| crystal | space group | case | method | magnetic moment per atom [μB/atom] | measured |
|---|---|---|---|---|---|
| nickel monoxide | - | freestanding sheet, isotropic in-plane strain of -2% | DFT (LDA) | 0.3 | - |
| LaVS4 | P2/m | - | DFT-HSE06 | 0.3 | - |
| WNi2CoO6 | #146 | - | DFT-HSE06 | 0.3 | - |
| Sb2V2P3Cl3 | #25 | P = 1.5 GPa | DFT-PBEsol | 0.4 | - |
| Mn2P2S3Se3 | #8 | - | rSCAN | 0.0 | - |
| VMnPAs | #156 | - | DFT-PBE | 0.4 | - |
| cubic double perovskite strontium nickel tungstate | - | - | PBE0 | 0.2 | - |
| stannite copper manganese tin selenide | #121 | - | DFT-PBEsol | 0.6 | - |
| MnFePtPd | Cmmm | -1% biaxial strain in the (001) plane | DFT-PBEsol | 1.8 | - |
| FeSrB3O7 | #67 | - | DFT-r2SCAN | 0.0 | - |
| CrCuOS | #6 | [010]–[100] shear strain: +3.6% | DFT-PBEsol | 0.0 | - |
| SnNi4V4Si3 | #215 | uniaxially strained by -2.4% along [111], zero transverse strain | DFT-PBE | 0.3 | - |
| FeMg3Si2O8 | #26 | +2% biaxial strain parallel to (001) | DFT-r2SCAN | 0.3 | - |
| CoSrC2O6 | #12 | - | PBE+U | 0.0 | - |
| hcp nickel | - | - | DFT-r2SCAN | 0.7 | Ni (Fm-3m): saturation moment per atom = 0.6 μB (bulk value) |
| FeAg | R-3m | - | DFT (LDA) | 1.4 | - |